DFT-PBEsol gives Cu substituting for Al at the coincidence interface of Al-terminated θ-CuAl2(001) with Ta-terminated WC-type TaN(0001) (one antisite atom per 1.08 nm², matched at 3:15 surface cells, rotated by 15°, TaN strained by 0.1% and -3.7%) (remark: not checked against measurements; an idealized interface, with no sites tried inside the TaN) an E_seg at the most stable segregation site, relative to a substitutional site in bulk CuAl2 (negative if bound) of -0.46 eV.